Simulation summary

Calculations on MgSi3 (P-6m2) with DFT (PBEsol) (remark: doubtful) yield a mean Fermi velocity of 11.64 10⁵ m/s.
With PET-MAD-S 1.6 (machine-learned potential), we obtain for HfSiC2 (R3m) a bulk modulus of 158 GPa.
Calculations on orthorhombic LiInSe2 (-1% biaxial strain in the (010) plane) with DFT (PBEsol) yield a mean electron effective mass of 0.21 m_e.
Calculations on MgAl2HfO6 (Pmma) (Pmma order with 67% unlike pairs) with DFT (PBEsol) (remark: doubtful: it includes the strain energy of another functional's geometry) yield an energy relative to the Imm2 order of -0.688 meV/atom.
Calculations on ordered Ta0.5Nb0.5C (R-3m) with DFT (PBEsol) yield a density of states within about 0.2 eV of the Fermi level of 0.365 states/eV per atom.
With PW91, we obtain for a freestanding sheet of ordered Sn0.5Ge0.5Se (+2.4% biaxial strain in its plane) (remark: doubtful) an electron affinity of 3.78 eV.
With PBE+D3(BJ), we obtain for ordered ZnTe0.75S0.25 (Cc) (P1 order with 42% unlike pairs) (remark: doubtful: it includes the strain energy of another functional's geometry) an energy relative to the Cm order of -4.278 meV/atom.
With MACE-MPA-0 (machine-learned potential), we obtain for InGaNSb (P3m1) (-1% biaxial strain in the (0001) plane) an energy relative to the unstrained cell of 1.194 meV/atom and a mean in-plane stress, positive in tension of -0.848 GPa.